Calculated properties

formula & space group & case & theory & remark & e²qQ/h of ²⁷Al [MHz] & N↑ − N↓ in the atom's Voronoi cell [electrons] \\
\hline
wurtzite AlN & P63mc & Sc on Al's site next to interstitial H, charge 0, spin 1/2, about Cs symmetry, nucleus: Al with 4 N at 1.88 to 1.90 Å, 3.95 Å from the atom with the most spin, mean of 2 alike & r²SCAN on HSE06 geometries & this charge is never the stable one & 1.64 & 0.012 \\
α-alumina & - & point defect Cd_{Al}, charge +1, spin 1, about C3 symmetry, nucleus: Al with 6 O at 1.84 to 2.01 Å, 2.01 Å from the atom with the most spin & PBEsol on HSE06 geometries & - & 4.43 & -0.004 \\